Simulation summary

| Crystal | Space group | Case | Theory | Remark | ΔE$_f$ [eV atom⁻¹] |
|---|---|---|---|---|---|
| In$_2$Al$_4$PSb$_5$ | Cm | - | GGA-PBEsol | - | -0.12 |
| Zr-Cu-Ga compound ZrCu$_4$Ga | F-43m | - | r²SCAN | - | -0.15 |
| VW$_4$S$_6$Se$_4$ | P3m1 | - | LDA | doubtful: it includes the strain energy of another functional's geometry | -0.64 |
| ScBN2 | P3m1 | - | RPA@r2SCAN | doubtful: it includes the strain energy of another functional's geometry | -0.70 |
| titanium indium carbide Ti$_2$InC | R3m | - | SevenNet-l3i5 (machine-learned potential) | - | -0.71 |
| Ba3SiF2 | Immm | - | HSE | doubtful: it includes the strain energy of another functional's geometry | -1.95 |
| Sr-In compound SrIn | Cmcm | - | PET-OMAD-S (machine-learned potential) | - | -0.46 |
| palladium platinum silicide PdPtSi$_2$ | Pmc2$_1$ | - | HSE | - | -0.72 |
| V-Ni-Ga compound VNi$_2$Ga | P2$_1$/m | - | r²SCAN | - | -0.27 |
| Ga5AgSeS7 | R3m | - | HSE | - | -0.59 |
| Mg-Pt-Ni compound MgPt$_2$Ni | P4/mmm | ferromagnetic | LDA | doubtful: it includes the strain energy of another functional's geometry | -0.48 |
| MgLi$_2$SiS$_4$ | Aem2 | - | PBEsol+D3 | - | -1.20 |